Si(CH3)3(N(CH3)2)(g) + CH3SH(g) → Si(CH3)3(SCH3)(g) + HN(CH3)2(g) was studied in r2SCAN-D4//ωB97X-D3(BJ) (remark: the same calculation in ωB97M-V missed its lab check on activation energies; part of the path wasn't followed, so the barrier may be higher), where its activation enthalpy at 298 K relative to the separated reactants on the singlet surface equals 74.9 kJ mol⁻¹. Within HSE06 on r2SCAN geometries, an O atom (neighbours Ga at 1.81 Å (which has 4 O), Ga at 1.83 Å (4 O), Ga at 1.90 Å (3 O); 3.01 Å from the defect) at an O vacancy with one H 2.6 Å away (charge -1; as H on metal; the missing O was bonded to 4 Ga; the metals nearest to the vacant site are Ga at 1.5 Å, Ga at 1.8 Å, Ga at 2.3 Å, Ga at 2.3 Å and Ga at 3.3 Å) in Ga2O3 (amorphous) (remark: such values missed their lab check; a learned potential made the glass; metals trap two of the electrons) is found to have a ¹⁷O C_Q of 5.94 MHz and a quadrupolar asymmetry parameter ηQ of 0.19. Within DD-r2SCAN, Hg on Ti's site in rutile TiO2 in P42/mnm (net spin 0 μB at charge 0 and 1 μB at charge -1, in a metastable form at charge -1) (remark: one charge is never the lowest (negative U); depends on the cell's size; such values missed their lab check) is found to have a Franck-Condon photoionization energy for electron release from charge -1 of 1.12 eV. hydrolytic Si–N scission mediated by aqueous NH3 in a Si(NH2)F2-N(SiH3)2 cluster representing silicon nitride (3 extra explicit H2O, [etchant] = 1 M, associative pathway) was studied in PBE0-D3(BJ)/SMD//B3LYP-D4 (remark: this method missed its lab check; the change with temperature is unreliable; ωB97M-V's Si-N barriers are far below those from measured etch rates), where its per-bond log10 TST rate (rate in s⁻¹) for 1 M etchant at T = 80 °C equals 6.3. Within r2SCAN meta-GGA, an O atom (bonded to 1 In and 2 Ga; 2.24 Å from the defect) at an O vacancy (charge +2; the missing O was bonded to 3 In and 1 Ga; nearest metals In at 2.4 Å, In at 2.5 Å, Ga at 2.7 Å, In at 2.7 Å and Ga at 3.2 Å) in indium gallium oxide (amorphous, 1 In per 1 Ga) (remark: not checked against measurements; a learned potential made the glass; the structure isn't a minimum in HSE06; without the cell's charged background, about 0.2 eV higher per unit of positive charge; with the core hole its sign may differ) is found to have an O 1s BE shift (initial state only) vs. mean O BE of the defect-free film of 0.59 eV and an initial-state O 1s core-level shift (CLS) from the same atom's binding energy in the pristine structure of 0.15 eV. Within HSE06-D3(BJ)//r2SCAN+rVV10, the etch step (*O)SiF(CH3)2 + HF(g) + H2O(g) → *OH + H2O(g) + SiF2(CH3)2(g) (HF breaking the last Si-O back bond, with H2O as the proton's relay) on (101) surface of α-cristobalite SiO2 with a single-silanol density of 4.9 nm⁻² (simulation box with 1.63 nm² in-plane area) (remark: r2SCAN+rVV10 missed its lab check on barriers) is found to have an activation barrier relative to the adsorbed reactants of 0.98 eV, an ETS (relative to separated reactants) of -0.34 eV, a backward barrier from the surface-bound products of 0.84 eV and an overall Ea (max. rise from any state to a later one, incl. desorption) of 1.40 eV. Within r2SCAN on r2SCAN+rVV10 geometries, intact adsorbed SiMe2Cl2 on pristine Rh(111) (θ = 1.01 nm⁻²) (remark: at best metastable, as a reacted form is lower) is found to have a post-adsorption work function φ of 3.62 eV. Within r2SCAN+rVV10//rev-vdW-DF2, Ru(acac)3 adsorbed on Al/Ru-terminated RuAl(110) (acac: acetylacetonate) (remark: the same calculation in rev-vdW-DF2 missed its lab check on binding energies; the slab's lower magnetic state isn't used) is found to have an adsorption Gibbs free energy ΔG_ads(T, p) at T = 200 °C and p = 10 Pa, harmonic approximation of -2.65 eV, an adsorption Gibbs free energy ΔG_ads(T, p) at T = 300 °C and p = 10 Pa, harmonic approximation of -2.27 eV and an adsorption Gibbs free energy ΔG_ads(T, p) at T = 400 °C and p = 10 Pa, harmonic approximation of -1.89 eV. Within r2SCAN meta-GGA, the complex formed by a substitutional sulfur impurity at the carbon site and a silicon vacancy in 4H-carborundum (4H polytype, -2 charge state, Si site with 4 C neighbors at 1.88–1.89 Å and C site with 4 Si neighbors at 1.88–1.90 Å) (remark: such values missed their lab check) is found to have an initial-state C 1s core-level binding energy shift relative to the pristine crystal, averaged over 2 atoms at 2.4 Å from the defect center (lower value of 2 inequivalent site types at that distance) of -2.41 eV and an initial-state chemical shift of the carbon 1s binding energy, referenced to the perfect lattice, for the atom with the higher value of 2 distinct kinds lying 2.4 Å from the centre of the defect of -2.29 eV. Within HSE06 hybrid DFT, Ga on Zr's site next to Nb on Zr's site in monoclinic ZrO2 in P21/c (charge +1, spin 1/2, about C1 symmetry, nucleus: Zr with 7 O at 2.04 to 2.27 Å, 2.27 Å from the atom with the most spin) (remark: a lower, rearranged state exists; the isotropic part is numerically unsure by about 3 MHz; the isotropic part lacks core polarization) is found to have a ⁹¹Zr Fermi contact term A_iso of 9.53 MHz. Within PBEsol ΔSCF on r2SCAN+rVV10 geometries, a surface Ga atom (bonded to 3 N, and to As of the adsorbate; 0.1 Å below the adsorbate-free surface's top heavy atom) beside intact adsorbed AsH3 on pristine GaN(10-10) (θ = 1.01 nm⁻²) (remark: its lab check passed, but had no case like this; its calibration, in a metal, may not carry over) is found to have a Ga 2p3/2 binding energy (referenced to the vacuum level of the adsorbate-free surface, calibrated to one measured line) of 1121.89 eV. A Zn atom (bonded to 3 O and 1 H; to 4 O without the defect; 1.66 Å from the defect) at an O vacancy holding one H (charge -1; as H on metal; the missing O was bonded to 1 In, 1 Ga and 2 Zn; nearest metals Ga at 1.8 Å, Zn at 1.8 Å, In at 2.4 Å, Zn at 2.4 Å and Ga at 2.6 Å) in amorphous In-Ga-Zn-O (In:Ga:Zn = 3:2:1) was studied in r2SCAN meta-GGA (remark: not checked against measurements; a learned potential made the glass; it may ionize in a larger cell; metals trap two of the electrons, and in HSE06 such forms are almost never as stable as charge +1; without the cell's charged background, about 0.2 eV higher per unit of positive charge; with the core hole its sign may differ), where its Zn 1s BE shift (initial state only) vs. mean Zn BE of the defect-free film equals 0.07 eV and its initial-state Zn 1s core-level shift (CLS) from the same atom's binding energy in the pristine structure equals 0.16 eV. a Pca2_1 Hf0.5Zr0.5O2 (111) slab in vacuum (6 cation layers) (polar axis c, Hf and Zr in alternate planes, 1×2 cell, with 2 × (OH⁻ added on the positive face and H⁺ added on the negative face), doped with 1 Si for Hf per 91 Å² cell, dopants in the outermost cation layer at the polarization's negative face) was studied in PBEsol on r2SCAN+rVV10 geometries (remark: not checked against measurements; sensitive to the arrangement of H), where its change in vacuum-level discontinuity on dopant incorporation (surface with positive polarization charge minus surface with negative polarization charge) equals -0.28 eV. Within r2SCAN+rVV10, SnSSe (Se-Sn-S from the top) on SnS2 halfway between AbC AcB and AbC BaC stacking (registry given bottom first, anions in caps, strained to a shared lattice constant a) (remark: not checked against measurements) is found to have a relative energy ΔE (reference: AbC AcB stacking) of 16.02 meV per unit cell, an interlayer separation measured between the facing planes of atoms of 3.183 Å and an electrostatic potential jump from the vacuum below to the vacuum above of 301.0 mV. Na on Si's site in ZrSi2 in Cmcm (the lowest of the inequivalent sites, rich limits set by the pure elements or spontaneous vacancies, ignoring other compounds) was studied in optB86b-vdW on r2SCAN geometries (remark: not checked against measurements), where its solution energy of Na under Zr-rich conditions, relative to bulk Na equals 0.84 eV and its solution energy of Na under Si-rich conditions, relative to bulk Na equals 1.84 eV. Within RPBE//rev-vdW-DF2, Al(CH3)2Cl* → Al(CH3)2* + Cl* on Al/Ir-terminated IrAl(110) with 2.9 preadsorbed PF3 per nm² (slab area 1.02 × 10⁻¹⁴ cm² per cell) (remark: no saddle was found on the path; the clean surface's value is doubtful) is found to have a shift in the gas-referenced energy maximum of the proposed path relative to the clean surface of 0.72 eV. Within r2SCAN+rVV10 on rescaled r2SCAN geometries, Cl bound to the Ti vacancy in titanium monoaluminide in P4/mmm (4 Ti and 4 Al neighbouring Cl, after migration of one Al from its own sublattice to that of Ti, energy to create the vacancy included, Cl supplied by HCl liberating H2, Ti removed to a pure Ti reservoir) (remark: not checked against measurements; run without spin, though r2SCAN would give the crystal moments) is found to have a solution energy without ZPE correction of 2.38 eV and a solution energy with zero-point vibrational energy (ZPVE) evaluated at the r2SCAN level of 2.38 eV. A surface Y atom (bonded to 5 O, and to Cl of the adsorbate; 1.2 Å below the adsorbate-free surface's top heavy atom) beside reacted HfCl4 (split into Cl3Hf (on O and Y) and Cl (on Y)) on hydroxylated bixbyite Y2O3(111) surface with 3.1 bridging OH groups per nm² (θ = 0.52 nm⁻²) was studied in r2SCAN+rVV10 (remark: other products may be lower), where its shortest Y-O bond distance equals 2.14 Å, its length of the longest yttrium–oxygen bond equals 2.33 Å and its d(Y–Cl_ads) equals 2.90 Å. Within HSE06 hybrid DFT, the complex formed by a substitutional fluorine impurity at the oxygen site and an oxygen vacancy in zircon-type hafnium(IV) silicate (charge 0, spin 1/2, about Cs symmetry, nucleus: Hf with 1 F at 2.06 Å and 7 O at 2.07 to 2.29 Å, 4.36 Å from the atom with the most spin) (remark: this charge is never the stable one) is found to have an integrated spin magnetization in the atom's Voronoi volume of 0.006 electrons, a net p-electron spin within the atom's projector augmented-wave sphere of 0.001 electrons and a d-orbital spin population in the atom's PAW sphere of 0.005 electrons. Within r2SCAN ΔSCF on r2SCAN+rVV10 geometries, an O atom (in C5HCuF6O2; bonded to C and Cu; one of 2 alike) of the adsorbed product of the step Si-H* + Cu(hfac)2 → Si-Cu(hfac)* + Hhfac on hydrogen-passivated Si(100)-2×1 surface with a single H on every dimer atom (θ = 0.85 nm⁻²) (remark: its lab check passed, but had no case like this; the product may have lower forms; less sure, as electrons probably drifted into a level that the hole pulls down) is found to have an O 1s binding energy (referenced to the vacuum level of the adsorbate-free surface, calibrated to one measured line) of 536.33 eV. The recoil ejection of MoF from the surface of (110)-oriented molybdenum with 7.2 × 10¹⁴ fluorine atoms/cm² added to its bare surface (collective kick of the MoF unit (shared ligands in) along the surface normal, outward, 10 Mo–Mo, 1 Mo–F and 2 F–Mo bonds to the surface, Mo at −1.40 Å relative to the highest atom, 0.84 nm² cell, 0 K, one 9.206 eV trajectory) was studied in r2SCAN molecular dynamics, where its Δz(MoF, t = 14.59 fs) equals 0.55 Å, its Δz(MoF, t = 30.01 fs) equals 1.06 Å, its Δz(MoF, t = 47.19 fs) equals 1.55 Å, its Δz(MoF, t = 65.82 fs) equals 2.01 Å, its Δz(MoF, t = 90.7 fs) equals 2.52 Å and its Δz(MoF, t = 120.12 fs) equals 3.01 Å. Within transition-state theory on HSE06//r2SCAN+rVV10 with r2SCAN+rVV10's prefactor, a single F adatom on monolayer MoSe2 (remark: the same calculation in r2SCAN+rVV10 missed its lab check on barriers) is found to have a Γ_hop per path in the easiest direction at 25 °C of 5900 s⁻¹, a Γ_hop per path in the easiest direction at 100 °C of 400000 s⁻¹, a Γ_hop per path in the easiest direction at 250 °C of 4.9e+07 s⁻¹ and a Γ_hop per path in the easiest direction at 400 °C of 7.1e+08 s⁻¹. Within DD-r2SCAN, a substitutional nitrogen impurity at the oxygen site in hexagonal lanthanum sesquioxide (μ_tot(q = +7) = 0 μB, μ_tot(q = +6) = 1 μB, q = +7 in a metastable atomic configuration) (remark: it has rearranged away from the named sites; a lower electronic state was found; one charge is never the lowest (negative U); an unsure charge correction; the host also self-traps holes; such values missed their lab check) is found to have an E_opt (vertical), hole photoionization to the valence band from charge +7 of 2.06 eV. Within RPBE//r2SCAN+rVV10, the removal of one surface atom as GeCl4(g) on previously adsorbate-free (110) face of rutile-structure GeO2 loaded with 3.7 HCl per square nanometer (periodic surface cell, 1.07 nm² in area) (remark: not checked against measurements; an upper bound; sensitive to the slab's thickness) is found to have a removal energy at the easiest site found, with any ligands taken from the surface of 1.32 eV. A C atom (in C2H4; bonded to 2 H and C, and to 2 W of the surface) of the adsorbed product of the step Et* → CH2=CH2* + H* (earlier: Et is adsorbed alone) on pristine W(110) (θ = 0.88 nm⁻²) was studied in r2SCAN on r2SCAN+rVV10 geometries (remark: the product may have lower forms), where its ground-state partial charge on C from Bader analysis equals -0.42 e, its final-state Bader charge of C, including the core-hole charge equals -1.20 e and its adsorbate Bader electron gain in the core-hole state (overstates charge transfer) equals 0.72. Within r2SCAN meta-GGA, the Ar–vacancy complex in iridium in Fm-3m (nearest neighbors of Ar: 12 Ir) is found to have an Ar Bader charge of -0.08 e and an Ar Bader volume of 12.6 Å^3. Within r2SCAN on HSE06 geometries, In on Hf's site next to N on O's site in monoclinic HfO2 in P21/c (charge +1, spin 1/2, on the O site with 3 Hf at a mean 2.08 Å, about C1 symmetry, nucleus: Hf with 7 O at 2.03 to 2.24 Å, 3.08 Å from the atom with the most spin) (remark: the isotropic part lacks core polarization) is found to have an A_iso(¹⁷⁷Hf) of 26.2 MHz and a dipolar ¹⁷⁷Hf hyperfine coupling constant T (A∥ = a_iso + 2T) of 2.55 MHz. Within ωB97X-D3(BJ), the transition state of the gas-phase silylation NbH3Cp2 + SiH4 → NbH2(SiH3)Cp2 + H2 (singlet path) is found to have a forming-bond distance r(H–H) of 1.19 Å and a forming-bond H-H bond order (Mayer) of 0.24. the product complex of the gas-phase ligand exchange Al(CH3CH(CH3)O)(CH3)2 + GeH4 → AlH(CH3)2 + GeH3OCH(CH3)2 (calculated as a singlet) was studied in PBE0-D3(BJ)//ωB97X-D3(BJ) (remark: not checked against measurements), where its relative enthalpy ΔH at 298 K (isolated reactants taken as zero) equals 19.5 kJ mol⁻¹. An O atom (bonded to 1 In and 2 Zn; 3.05 Å from the defect) at an O vacancy holding one H (charge +1; as H on metal; the missing O was bonded to 1 In, 1 Ga and 2 Zn; nearest metals Zn at 1.9 Å, Zn at 2.0 Å, Ga at 2.1 Å, In at 2.4 Å and In at 3.3 Å) in amorphous In-Ga-Zn-O (In:Ga:Zn = 2:3:1) was studied in r2SCAN meta-GGA (remark: such values missed their lab check; a learned potential made the glass), where its ¹⁷O C_Q equals 4.70 MHz and its quadrupolar asymmetry parameter ηQ equals 0.71. Within PBE0-D3(BJ)/SMD//B3LYP-D4, the aqueous cleavage of the B-O bond of B(OH)F-OSi(OH)3 (a cluster model of borosilicate glass) by two HF (3 further explicit waters, etchant at 1 mol/L, its parts already together, an alternative to the lowest path found, associative path) (remark: this method missed its lab check) is found to have a ΔG‡ at 25 °C (maximum rise in G from the reactants or any prior minimum) of 46.8 kJ mol⁻¹. Within HSE06 hybrid DFT, a substitutional P at a Si dangling-bond site with two C and one N back bonds near the nitrided SiO2/4H-SiC(11-20) interface (interface 1, 0.7 Å inside the 4H-SiC) (remark: one site in one model; this method missed its lab check) is found to have a P-31 Fermi-contact coupling constant of the atom with the highest spin density, charge state -1 of 319.8 MHz.